Calculated properties

Within DD-PBE0 on HSE06 geometries, Ir(Zr) in monoclinic zirconia (charge -2, spin 1/2, about C1 symmetry, nucleus: Zr with 7 O at 2.06 to 2.29 Å and 1 Ir at 2.83 Å, 2.83 Å from the atom with the most spin) (remark: hardly checked against measurements for such a metal; this charge is never the stable one; the isotropic part lacks core polarization) is found to have an axial hyperfine parameter b of ⁹¹Zr (defined by A∥ = a + 2b) of 0.47 MHz.

Within HSE06, Al on Hf's site next to W on Hf's site in HfZrO4 (space group Pc) (polar orthorhombic phase, Hf and Zr in alternate (001) planes, charge 0, spin 1/2, about C1 symmetry, nucleus: Zr with 7 O at 2.06 to 2.27 Å, 3.39 Å from the atom with the most spin) (remark: hardly checked against measurements for such a metal; the isotropic part lacks core polarization) is found to have an axial hyperfine parameter b of ⁹¹Zr (defined by A∥ = a + 2b) of -0.75 MHz.

Within PBEsol on HSE06 geometries, a Sc(Hf)-Zr(Hf) pair in m-hafnium oxide (charge 0, spin 1/2, about C1 symmetry, nucleus: Zr with 7 O at 2.02 to 2.28 Å, part of the defect, 3.77 Å from the atom with the most spin) (remark: the isotropic part lacks core polarization) is found to have an axial hyperfine parameter b of ⁹¹Zr (defined by A∥ = a + 2b) of -0.05 MHz.

N on O's site in ZrSiO4 (space group I41/amd) (charge +2, spin 1/2, about C1 symmetry, nucleus: Zr with 7 O at 2.02 to 2.45 Å and 1 N at 2.21 Å, 2.21 Å from the atom with the most spin) was studied in HSE06 (remark: a lower, rearranged state exists; the isotropic part lacks core polarization), where its axial hyperfine parameter b of ⁹¹Zr (defined by A∥ = a + 2b) equals -0.71 MHz.

Within DD-PBE0 on HSE06 geometries, a Zr(Al)-Zr(Al) pair in w-aluminum nitride (charge -1, spin 1/2, about Cs symmetry, nucleus: Zr with 5 N at 2.10 to 2.79 Å, part of the defect, 2.79 Å from the atom with the most spin) (remark: hardly checked against measurements for such a metal; the orbital term is left out, and may be large; the isotropic part lacks core polarization) is found to have an axial hyperfine parameter b of ⁹¹Zr (defined by A∥ = a + 2b) of -14.2 MHz.